Task: estimate the PBE result for ScGaN2 [R-3m] (remark: doubtful: it includes the strain energy of another functional's geometry).
Answer: relative energy vs. Fd-3m ordering -5.761 meV atom⁻¹